Relaxed structures from a DFT study of the aqueous oxidation of the Zn-S bond of Zn(OH)(H2O)2-SH (a cluster model of ZnS) by H2O2; 3 further explicit waters, multistep oxidation

They can include metastable forms and fragments. Learned potentials proposed many of the starting structures.

The reactants' complex (14 H, 8 O, 1 S and 1 Zn atoms, singlet), relaxed in B3LYP-D4 in a continuum of water:
24
pbc="F F F"
O -1.332 0.325 -1.515
Zn -1.503 1.199 0.378
O -1.4 -0.621 1.446
O 0.322 1.865 0.61
S -3.461 2.271 0.813
O 1.939 1.553 -1.386
O 1.319 0.461 -2.097
O 1.652 -1.636 -0.438
O 1.292 -0.236 1.855
O -1.015 -2.287 -0.688
H -0.396 0.46 -1.817
H -0.492 -0.643 1.83
H -1.399 -1.361 0.792
H -1.266 -3.192 -0.926
H 0.356 2.748 1.006
H -3.075 3.452 0.289
H 1.292 1.721 -0.613
H -1.397 -0.652 -1.404
H 1.653 -1.201 0.454
H 2.438 -2.203 -0.468
H 1.554 -0.338 -1.547
H 1.893 -0.091 2.6
H -0.029 -2.261 -0.658
H 1.054 0.667 1.482

The products' complex (14 H, 8 O, 1 S and 1 Zn atoms, singlet), relaxed in B3LYP-D4 in a continuum of water:
24
pbc="F F F"
O -0.23 -1.412 -0.38
Zn 1.153 0.098 -0.742
O 1.093 0.143 -2.655
O 0.214 1.754 0.078
S 3.283 -1.609 0.764
O 0.986 0.773 2.577
O 2.515 -0.149 0.629
O -1.086 -0.953 2.113
O -2.298 1.545 -0.828
O -1.506 -0.333 -2.652
H -0.631 -1.301 0.527
H -0.54 -0.113 -2.829
H 1.396 0.993 -3.004
H -0.755 1.729 -0.162
H 0.278 1.674 1.054
H 2.286 -2.372 1.281
H 1.406 1.103 3.384
H 1.711 0.412 1.99
H -1.052 -1.729 2.694
H -0.357 -0.362 2.423
H -2.891 1.108 -0.198
H -2.123 0.868 -1.528
H -1.906 -0.57 -3.501
H -0.946 -1.299 -1.037

An intermediate (14 H, 8 O, 1 S and 1 Zn atoms, singlet), relaxed in B3LYP-D4 in a continuum of water:
24
pbc="F F F"
O -0.448 -1.597 -0.229
Zn 1.102 -0.362 -0.825
O 0.8 -0.34 -2.725
O 0.519 1.42 0.01
S 3.034 -1.131 0.33
O 0.899 0.694 2.569
O 2.744 -0.993 1.88
O -1.307 -0.846 2.182
O -2.057 1.612 -0.722
O -1.801 -0.523 -2.411
H -0.812 -1.354 0.67
H -0.845 -0.425 -2.715
H 1.151 0.464 -3.134
H -0.443 1.57 -0.21
H 0.584 1.337 0.997
H 3.781 -0.029 0.015
H 1.181 1.236 3.321
H 1.662 0.057 2.357
H -1.342 -1.57 2.825
H -0.547 -0.279 2.467
H -2.084 0.892 -1.4
H -2.283 2.423 -1.2
H -2.318 -0.821 -3.174
H -1.169 -1.435 -0.877

An intermediate (14 H, 8 O, 1 S and 1 Zn atoms, singlet), relaxed in B3LYP-D4 in a continuum of water:
24
pbc="F F F"
O -0.722 -1.305 0.247
Zn 0.839 -0.402 -0.654
O 0.776 -0.477 -2.558
O 1.364 1.206 0.332
S 2.784 -1.57 0.538
O -0.035 1.87 2.48
O 3.146 -0.229 1.425
O -0.786 -0.71 2.846
O -2.947 -0.502 -0.993
O -1.672 0.211 -3.271
H -0.77 -1.118 1.229
H -0.723 -0.032 -3.032
H 0.918 -1.382 -2.872
H 0.469 1.7 1.63
H 1.701 1.906 -0.246
H 3.661 -1.433 -0.492
H -0.796 2.412 2.224
H 2.516 0.509 1.065
H -0.074 -1.155 3.331
H -0.519 0.246 2.806
H -3.343 0.279 -0.577
H -2.543 -0.172 -1.841
H -1.653 1.16 -3.466
H -1.591 -1.014 -0.153

An intermediate (14 H, 8 O, 1 S and 1 Zn atoms, singlet), relaxed in B3LYP-D4 in a continuum of water:
24
pbc="F F F"
O -0.709 -2.913 -1.183
Zn -1.537 0.77 -0.446
O -1.413 -1.009 0.616
O -1.289 1.962 1.244
S -3.537 1.027 -1.5
O 0.976 2.029 -1.128
O 0.195 0.83 -1.407
O 1.539 -1.351 -1.055
O 1.162 -1.068 1.599
O 1.326 1.62 1.613
H -1.138 -2.84 -2.05
H -0.57 -1.036 1.131
H -1.306 -1.751 -0.037
H -0.328 1.957 1.508
H -1.529 2.891 1.104
H -3.013 1.583 -2.611
H 1.225 1.921 -0.181
H 0.161 -2.456 -1.284
H 2.353 -1.372 -1.578
H 1.481 -1.289 0.686
H 1.088 -0.457 -1.238
H 1.544 -1.728 2.197
H 1.927 2.039 2.246
H 1.391 0.641 1.752

A reactant or product on its own (6 H, 4 O, 1 S and 1 Zn atoms, singlet), relaxed in B3LYP-D4 in a continuum of water:
12
pbc="F F F"
O 0.07 0.106 -2.429
Zn -0.151 0.173 -0.552
O 1.54 -0.427 0.548
O -0.009 2.213 -0.105
O -1.526 -0.535 0.625
S -1.098 -1.414 1.947
H -0.245 -0.739 -2.782
H 1.176 -0.981 1.274
H 2.164 -0.996 0.067
H -0.415 2.475 0.739
H -0.398 2.8 -0.774
H -1.107 -2.676 1.443
